rev-vdW-DF2//r2SCAN+rVV10 gives the reaction Ru(EtCp)2 → C14H17Ru* + H* (by C-H scission; Ru(EtCp)2 = bis(ethylcyclopentadienyl)ruthenium) at a full inhibitor layer of pentanenitrile (bound by BuCN → C5H8N* + ½ H2; 2.5 per nm²) on bare Ru(0001) (1.57 nm² cell) (remark: not checked against measurements) a reaction energy from the separated reactants to the adsorbed products of -0.04 eV.

optB88-vdW//r2SCAN+rVV10 predicts that the reaction MoO2Cl2 → MoO2Cl* + Cl* at a full inhibitor layer of butylamine (bound by BuNH2 → C4H10N* + ½ H2; 5.9 per nm²) on bare Mo(110) surface (1.54 nm² surface unit cell) (remark: not checked against measurements; the inhibitors move aside, over an unknown barrier) has a reaction energy from the separated reactants to the adsorbed products of -2.30 eV.